DFT results

Task: estimate the r²SCAN result for F6 O4 Pb1 Zr3 [#225].
Answer: ε(0) 23.0

Task: estimate the r²SCAN with spin–orbit coupling result for valence-band holes in mercury cadmium zinc selenide (Hg2Cd2ZnSe5) [#119] (remark: The undoped crystal's own electrons and holes change the coefficient by 10 μV/K or more up to 10¹⁹ per cm³ at 600 K and up to 10²⁰ at 900 K, and the second set's often at heavier doping and lower temperature too. Those values, of which some even have their sign reversed, hang on the gap, and on giving electrons and holes the same relaxation time. r2SCAN usually makes a gap too narrow. HSE06 gives these bands a gap of 0.68 eV).
Answer: maximum PF/τ at 300 K 5.4 ×10¹⁰ W/(m K² s), maximum PF/τ at 600 K 16 ×10¹⁰ W/(m K² s) and maximum PF/τ at 900 K 31 ×10¹⁰ W/(m K² s)

Task: estimate the r²SCAN with spin–orbit coupling result for valence-band holes in C2H18N8O8P2 [#2].
Answer: thermoelectric power (TEP) at 300 K with doping of 1e+18 per cubic centimetre 666 μV K⁻¹, thermoelectric power (TEP) at 300 K with doping of 1e+19 per cubic centimetre 467 μV K⁻¹, thermoelectric power (TEP) at 300 K with doping of 1e+20 per cubic centimetre 270 μV K⁻¹ and thermoelectric power (TEP) at 300 K with doping of 1e+21 per cubic centimetre 86 μV K⁻¹

Q: What does r²SCAN give for magnesium zinc beryllium oxide (MgZn2BeO4) [#121] (evaluated at temperature T = 300 K)?
A: The phonon thermal conductivity is 29 W/(m K), the lattice thermal conductivity without isotope scattering is 31 W/(m K), the lattice thermal conductivity at a grain size of 100 nm is 15 W/(m K), the phonon thermal diffusivity is 10 mm²/s, the CV per unit volume is 2.87 MJ/(m³ K) and the heat-capacity-weighted anharmonic linewidth-to-frequency ratio in percent is 0.72.

Task: estimate the r²SCAN result for Li2EuGeS4 [I-42m] (at 300 K).
Answer: κL along a in a single 100 nm grain 1.9 W/(m K), single-grain lattice thermal conductivity κl (b axis, 100 nm grain) 1.9 W/(m K) and c-axis κph within one 100 nm crystallite 1.6 W/(m K)

Q: What does r²SCAN and r²SCAN+rVV10 give for VOF3 [P21/c]?
A: The highest infrared-active longitudinal optical mode frequency is 1148 1/cm.

Q: What does r²SCAN give for Nb2Ir2InSb [I-42d] (remark: signs depend on the cell's orientation)?
A: The piezo coefficient d14 is 12.5 pC/N and the piezo coefficient d36 is 12.9 pC/N.

Q: What does r²SCAN give for bismuth scandium oxide (BiScO3) [#148] (remark: without LO-TO splitting)?
A: The highest-frequency Γ mode without LO–TO splitting is 575 1/cm.

Q: What does r²SCAN+U and HSE06 give for alpha-quartz-type FePO4 [#152]?
A: The high-frequency relative permittivity is 2.99, the ε0 − ε∞ is 3.32, the refractive index n is 1.73, the optical birefringence is 0.044, the below-gap reflectance is 0.071 and the high-frequency polarizability α∞ is 7.91 Å³ per formula unit.
As measured, FePO4 (phase not stated) has a refractive index of 1.75 (at 589 nm, middle principal value).

Task: estimate the r²SCAN+rVV10 result for CrSbS3 [Pnma] (at 300 K).
Answer: median mean free path of heat carriers 18 nm, median speed of heat-carrying phonons 2.2 km s⁻¹ and median relaxation time of heat-carrying phonons 9.7 ps

Q: What does HSE give for gallium fluoride (GaF3) [#63]?
A: The high-frequency relative permittivity is 1.97, the refractive index n is 1.40, the optical birefringence is 0.009, the below-gap reflectance is 0.028 and the high-frequency polarizability α∞ is 3.15 Å³ per formula unit.
Experiment gives GaF3 (R-3c) a refractive index of 1.457 (at 589 nm).

Q: What does r²SCAN give for lithium calcium antimonide (LiCaSb) [#62] (evaluated at temperature T = 600 K)?
A: The phonon thermal conductivity is 1.8 W/(m K), the lattice thermal conductivity without isotope scattering is 1.8 W/(m K), the lattice thermal conductivity at a grain size of 100 nm is 1.4 W/(m K), the phonon thermal diffusivity is 1.1 mm²/s, the CV per unit volume is 1.65 MJ/(m³ K) and the heat-capacity-weighted anharmonic linewidth-to-frequency ratio in percent is 4.4.

Task: estimate the r²SCAN and HSE06 result for lanthanum aluminum vanadium sulfide (La3AlVS7) [#173].
Answer: stiffness matrix element C11 108 GPa, stiffness matrix element C12 33.7 GPa, stiffness matrix element C13 48.5 GPa, stiffness matrix element C33 65.5 GPa and stiffness matrix element C44 38.5 GPa

Task: estimate the r²SCAN+U result for strontium iron oxide (Sr4Fe4O11) [#65] (evaluated at temperature T = 600 K).
Answer: κL along a in a single 100 nm grain 1.9 W/(m K), single-grain lattice thermal conductivity κl (b axis, 100 nm grain) 1.8 W/(m K) and c-axis κph within one 100 nm crystallite 1.9 W/(m K)

Task: estimate the r²SCAN+rVV10 result for barium thorium selenide (Ba3ThSe7) [#44].
Answer: mean Ba on-site force constant 70 N/m, mean Th on-site force constant 162 N/m and mean Se on-site force constant 90 N/m

Q: What does r²SCAN give for PrRuGe [P4/nmm]?
A: The ΔSC (no 4f moments) is 0.15 meV, the relative spread of the superconducting gap, neglecting 4f magnetic moments is 41 %, the superconducting penetration depth λL (4f moments omitted) is 74 nm, the superconducting coherence length without 4f magnetic moments is 330 nm, the electronic specific heat coefficient γ including electron-phonon enhancement is 7.8 mJ/(K² mol of formula units) and the D(EF) including both spins is 0.73 per eV per atom.

Q: What does r²SCAN give for Ag1 Ge1 O6 Te1 [#15]?
A: The root-mean-square displacement of silver atoms along a at 298 K is 0.077 Å, the rms displacement of Ag along the b axis at 298 K is 0.085 Å, the r.m.s. amplitude of thermal vibration of Ag along the c-axis at T = 298 K is 0.077 Å, the root-mean-square displacement of germanium atoms along a at 298 K is 0.064 Å, the rms displacement of Ge along the b axis at 298 K is 0.063 Å and the r.m.s. amplitude of thermal vibration of Ge along the c-axis at T = 298 K is 0.080 Å.

Task: estimate the r²SCAN result for LiTaTeO6 [R3] (at 600 K).
Answer: median mean free path of heat carriers 16 nm, median speed of heat-carrying phonons 3.9 km s⁻¹ and median relaxation time of heat-carrying phonons 4.1 ps

Task: estimate the r²SCAN result for Cu2CdSiSe4 [Pmn21].
Answer: temperature derivative of the valence band maximum energy at 300 K without thermal expansion -0.01 meV/K, VBM ZPR (fixed lattice) 16 meV and VBM renormalization at 300 K without thermal expansion 10 meV

Task: estimate the HSE06 with spin–orbit coupling result for valence-band holes in chalcopyrite CdGeAs2.
Answer: thermoelectric power (TEP) at 300 K with doping of 1e+18 per cubic centimetre 319 μV K⁻¹, thermoelectric power (TEP) at 300 K with doping of 1e+19 per cubic centimetre 167 μV K⁻¹, thermoelectric power (TEP) at 300 K with doping of 1e+20 per cubic centimetre 84 μV K⁻¹ and thermoelectric power (TEP) at 300 K with doping of 1e+21 per cubic centimetre 36 μV K⁻¹

Q: What does r²SCAN+rVV10 give for LaYTe3 [Cmcm]?
A: The root-mean-square displacement of lanthanum atoms along a at 298 K is 0.087 Å, the rms displacement of La along the b axis at 298 K is 0.117 Å, the r.m.s. amplitude of thermal vibration of La along the c-axis at T = 298 K is 0.120 Å, the root-mean-square displacement of yttrium atoms along a at 298 K is 0.099 Å, the rms displacement of Y along the b axis at 298 K is 0.103 Å and the r.m.s. amplitude of thermal vibration of Y along the c-axis at T = 298 K is 0.099 Å.

Q: What does r²SCAN with spin–orbit coupling give for electrons in K2TiS3 [C2/c]?
A: The thermoelectric power (TEP) at 300 K with doping of 1e+18 per cubic centimetre is -636 μV K⁻¹, the thermoelectric power (TEP) at 300 K with doping of 1e+19 per cubic centimetre is -439 μV K⁻¹, the thermoelectric power (TEP) at 300 K with doping of 1e+20 per cubic centimetre is -248 μV K⁻¹ and the thermoelectric power (TEP) at 300 K with doping of 1e+21 per cubic centimetre is -60 μV K⁻¹.

Task: estimate the HSE06 with spin–orbit coupling result for n-type conduction in indium sulfide (InS) [#194].
Answer: thermoelectric power (TEP) at 300 K with doping of 1e+18 per cubic centimetre -280 μV K⁻¹, thermoelectric power (TEP) at 300 K with doping of 1e+19 per cubic centimetre -111 μV K⁻¹ and thermoelectric power (TEP) at 300 K with doping of 1e+20 per cubic centimetre -33 μV K⁻¹

Q: What does r²SCAN with spin–orbit coupling give for n-type conduction in lanthanum fluoride (LaF3) [#59] (remark: The electrons are so heavy that they may hop rather than move in bands, which the calculation assumes)?
A: The thermoelectric power (TEP) at 900 K with doping of 1e+18 per cubic centimetre is -883 μV K⁻¹, the thermoelectric power (TEP) at 900 K with doping of 1e+19 per cubic centimetre is -684 μV K⁻¹, the thermoelectric power (TEP) at 900 K with doping of 1e+20 per cubic centimetre is -486 μV K⁻¹ and the thermoelectric power (TEP) at 900 K with doping of 1e+21 per cubic centimetre is -289 μV K⁻¹.